DFT results

HSE06 + SOC predicts that ordered Sn0.5Ge0.5Te (R-3m) has an intrinsic electrical conductivity divided by the relaxation time at 300 K of 0.028 ×10¹⁸ per Ω m s, an intrinsic electrical conductivity divided by the relaxation time at 600 K of 0.79 ×10¹⁸ per Ω m s and an intrinsic electrical conductivity divided by the relaxation time at 900 K of 4.0 ×10¹⁸ per Ω m s.
r2SCAN + SOC predicts that CdSnSbP (I212121) (remark: The undoped crystal's own electrons and holes change the coefficient by 10 μV/K or more up to 10¹⁸ per cm³ at 300 K, up to 10¹⁹ at 600 K and up to 10²⁰ at 900 K, and the second set's often at heavier doping and lower temperature too. Those values, of which some even have their sign reversed, hang on the gap, and on giving electrons and holes the same relaxation time. r2SCAN usually makes a gap too narrow. HSE06 gives these bands a gap of 0.28 eV) has an intrinsic electrical conductivity divided by the relaxation time at 300 K of 0.27 ×10¹⁸ per Ω m s, an intrinsic electrical conductivity divided by the relaxation time at 600 K of 0.85 ×10¹⁸ per Ω m s and an intrinsic electrical conductivity divided by the relaxation time at 900 K of 1.8 ×10¹⁸ per Ω m s.